With HSE, we obtain for InAl2B2N5 (space group Imm2) (-1.5% uniaxial strain along [001]) (remark: without LO-TO splitting) an ω_max(Γ) of 975 1/cm.

Calculations on BiSbSTe2 (space group P2/m) with PET-OMat-S+D3(BJ) (machine-learned potential) yield a bulk modulus K of 36 GPa.

With vdW-DF-cx+U, we obtain for MnIn2S2Se2 (space group P1) a net magnetization of 0.71 μB/atom.

Calculations on MoPt2-type WPt2 (+3% biaxial strain in the (001) plane) with HSE12 yield a theoretical electronic band gap of 0.00 eV.

Calculations on BaPd2Ge (space group R-3m) with WC (remark: doubtful) yield an avg. Fermi velocity v_F of 5.521 10⁵ m/s.

Calculations on B2 VRu (+1.5% uniaxial strain along [111]) with DFT-LDA yield a density of electronic states g(E) within roughly 0.2 eV on either side of the Fermi level of 1.569 states/eV per atom, an avg. Fermi velocity v_F of 3.100 10⁵ m/s, a strain-induced change in total energy of 2.384 meV/atom and a uniaxial stress (+ tensile, − compressive) of 4.211 GPa.

With GGA-PBEsol, we obtain for SrAuIn2Ge (space group I4mm) a ΔH_f of -0.50 eV atom⁻¹.

Calculations on CsErTe2 (space group R-3m) with PBEsol+SOC (remark: not the ground state; doubtful: the cells may be in different spin or electronic states, so their differences needn't come from the stated change) yield a density of electronic states g(E) within roughly 0.2 eV on either side of the Fermi level of 1.918 states/eV per atom and a largest magnitude of the atomic orbital moment μ_L of 3.194 Bohr magnetons.

With GGA-PBEsol, we obtain for Fr2CsK3Br6 (space group C2/m) a lowest ω_opt(Γ) (< 0 if imaginary) of 33.35 1/cm, an orientationally averaged electronic relative permittivity ε_r,∞ of 2.711 and a mean long-wavelength refractive index of 1.647.

With HSE06+BSE, we obtain for BaYF5 (space group P4/mmm) (-2.25% biaxial strain in the (001) plane) a binding energy E_bind of the lowest momentum-direct exciton of 1.194 eV and a n(589 nm) with excitonic effects of 1.691.

With GGA-PBEsol, we obtain for LiN3 (space group R-3m) a theoretical smallest valence-to-conduction band gap at the same k-point of 4.138 eV.

With rMS-RPBEl, we obtain for V2Cu2C (space group R-3m) a ΔH_f of -0.14 eV atom⁻¹.